DFT results

Crystal; Symmetry; Case; Theory; Remark; Result
ZrSi₂; Cmcm, #63; Al on the Zr site, chemical potentials bounded by the elemental phases or spontaneous vacancy formation, competing compounds not considered; RPBE on r2SCAN geometries; not checked against measurements; "dissolution energy of Al from bulk Al (Zr-rich) 3.48 eV; dissolution energy of Al from bulk Al (Si-rich) 1.82 eV"
monoclinic HfO₂ (1̄11) surface after fluorination (18.3 × 10¹⁴ F atoms/cm²); -; "O atom (bonded to 2 H, and to Hf of the surface; donating an H bond to F) of intact adsorbed H2O, surface coverage 0.76 nm⁻²"; HSE06 ΔSCF on r2SCAN+rVV10 geometries; "its lab check passed, but had no case like this; the surface is metastable, as it has a lower form; a bond of the surface opens"; "O 1s core ionization energy (relative to the vacuum level of the surface with no adsorbate, calibrated using one experimental peak) 540.93 eV; O 1s BE shift from the substrate signal 2.99 eV"
In-Zn-O in the amorphous phase (In:Zn at. ratio 1:2); -; In atom (bonded to 5 O at 2.06 to 2.31 Å), undefected host, quenched structure no. 5; LAK on r2SCAN geometries; "such values missed their lab check, which had only other elements; a learned potential made the glass; the sign means little, as η is near 1"; ¹¹⁵In quadrupolar coupling constant C_Q 228 MHz
the gas-phase reaction CoCp(CO)2 + SiF(OSiH3)3 → CoF(CO)2 + Si(OSiH3)3(cyclo[CHCHCHCHCH]); -; "second reactant: a molecular model of a fluoride; surface modeled: silica"; PW6B95-D3(BJ)//ωB97X-D3(BJ); "not checked against measurements; another of the model's groups binds in the highest saddle, which may lie too low"; enthalpy of the singlet transition state for step 1 of 2 relative to the separated reactants at 298 K 194.2 kJ mol⁻¹
monoclinic ZrO2; P21/c; As on Zr's site, net spin 0 μB at charge +1 and 1 μB at charge 0; r2SCAN; "one charge is never the lowest (negative U); such values missed their lab check"; "E(q = +1, Req of q = 0) − E(q = +1, Req of q = +1) 1.77 eV; mean number of phonons emitted (Huang–Rhys factor) on relaxing in charge state +1 from the charge 0 geometry 42; effective mode energy in charge state +1, one-dimensional +1/0 configuration coordinate 39 meV; E(q = 0, Req of q = +1) − E(q = 0, Req of q = 0) 1.87 eV; mean number of phonons emitted (Huang–Rhys factor) on relaxing in charge state 0 from the charge +1 geometry 62; effective mode energy in charge state 0, one-dimensional +1/0 configuration coordinate 27 meV"
interstitial H near the interface of SiO2 on relaxed Si0.5Ge0.5(001); -; located 1.0 Å inside the amorphous SiO₂ layer from interface 2, coordinated by 1 Ge + 1 Si at charge +1 and by 1 Si at charge -1; HSE06; "one site in one model; shallow levels aren't counted"; "thermodynamically stable charge state for EF at the Si₀.₅Ge₀.₅ valence band maximum 1 e; stable charge q at the Si₀.₅Ge₀.₅ conduction-band edge Fermi level position -1 e"
clean rutile SnO₂(110); -; "band of the Sn-O stretch of O bonded to Hf and two Sn (mixed with the skeletal bend at Hf bonded to three Cl and three O; skeletal bend at Sn bonded to six O; one mode per cell) at the reacting site after the step HfCl4 → HfCl3* + Cl*, cell covering 1.3 square nanometres"; r2SCAN+rVV10; the product may have lower forms; "average interatomic distance in the bonds that stretch 2.121 angstrom; bond-projected interatomic force constant in Cartesian coordinates 5.9 eV/Å²"
transition state of the gas-phase reaction MoH2Cp2 + Si(NH2)(OSiH3)3 → MoH(NHSi(OSiH3)3)Cp2 + H2; -; "singlet path; second reactant: a molecular model of an amino group on oxide; surface modeled: silicon oxynitride"; ωB97X-D3(BJ); -; "magnitude of the imaginary vibrational frequency 1134 cm⁻¹; additional inter-reactant Mo–H bond distance 1.91 angstrom; Mo-H Mayer bond order (extra bond between the reactants) 0.28; total Hirshfeld charge of the reactant 1 fragment 0.20 e"